Calculated properties

DFT-r2SCAN gives Ti3Nb2 in I4/mmm a total magnetic moment per atom of 0.00 μB/atom. r²SCAN+rVV10 shifted to the HSE06 gap predicts that RbHgI in P4/nmm has a calculated E_onset − Eg of 1.01 eV, a direct absorption edge (α = 10 μm⁻¹) of 2.93 eV, an absorption coefficient at 589 nm from direct transitions of 0.00 per μm and a photovoltaic efficiency limit of a 0.5 μm film from direct optical transitions of 3.8 %. DFT-r2SCAN predicts that monoclinic ScZnSb₂ in Cm has a spectral width of the indefinite-permittivity range of 0.00 eV and a mean imaginary part of the interband dielectric function from 800 to 2500 nm of 31. DFT-r2SCAN gives tetragonal Er₂CoGa₈ in P4/mmm a nearest-neighbour bond length d(Co–Ga) of 2.45 angstrom, a shortest Ga–Ga distance of 2.55 angstrom and a nearest-neighbour bond length d(Er–Ga) of 2.94 angstrom. r²SCAN+rVV10 gives tetragonal Y₄CBi₂ in I4/mmm an avg. Bader charge (Y) of 1.56 e, an avg. Bader charge (C) of -2.35 e and an avg. Bader charge (Bi) of -1.94 e. r²SCAN+rVV10 shifted to the HSE06 gap gives monoclinic C₂H₇O₈PSr in P2₁/c a direct absorption edge (α = 1 μm⁻¹) of 6.98 eV, a calculated E_onset − Eg of 0.10 eV, a direct absorption edge (α = 10 μm⁻¹) of 6.99 eV, an absorption coefficient at 589 nm from direct transitions of 0.00 per μm and a photovoltaic efficiency limit of a 0.5 μm film from direct optical transitions of 0.0 %. DFT-r2SCAN predicts that HfAg4Zn5 in P4/mmm has a resistivity × MFP, worst axis of 16.4 ×10⁻¹⁶ Ω m². DFT-r2SCAN predicts that rhombohedral CaAg₃ in R3̄m has an interband contribution to ε2 at 0.5 eV of 113, an interband contribution to ε2 at 0.75 eV of 56, an interband contribution to ε2 at 1 eV of 28, an interband contribution to ε2 at 1.25 eV of 15, an interband contribution to ε2 at 1.5 eV of 8.2 and an interband contribution to ε2 at 2 eV of 4.1.